r2SCAN gives Ti$_3$NbCoAl$_5$ in #99 an atomic volume of 15.2 A^3/atom. PBEsol gives LaAlTiO$_5$ in #15 (under biaxial strain of -1.5% in the (001) plane) a hole conductivity effective mass (directional harmonic mean) of 2.990 m_0, an energy relative to the unstrained structure of 4.909 meV atom⁻¹ and an average in-plane normal stress (+ tensile, − compressive) of -4.015 GPa. r2SCAN+D3(BJ)-ATM+SOC predicts that AgPtB in #164 (uniaxially strained by -3% along [11$\bar{2}$0], zero transverse strain) has a calculated band gap of 0.00 eV. r2SCAN predicts that NbInF3 in Pm-3m (remark: doubtful: a missing or small moment may come from starting with too little spin, or none) has an optical reflectivity at a wavelength of 589 nm of 47.69 %, a real refractive index (589 nm) of 0.568, an imaginary part of the refractive index at 589 nm of 1.372, a real refractive index (193 nm) of 1.363 and an imaginary part of the refractive index at 193 nm of 0.473.